Y2FeSbO7 (Imma)
functional: DFT-r2SCAN
shear modulus G: 101 GPa
modulus of elasticity: 256 GPa

orthorhombic ScVSi (Immm)
functional: r2SCAN+rVV10
shear modulus G: 64 GPa
modulus of elasticity: 158 GPa

rhombohedral Ra₄SrHf₅O₁₅ (R3̄m)
functional: DFT-r2SCAN
shear modulus G: 107 GPa
modulus of elasticity: 265 GPa

monoclinic Al₂Si₂O₇ (C2/c)
functional: r2SCAN+rVV10
shear modulus G: 88 GPa
modulus of elasticity: 221 GPa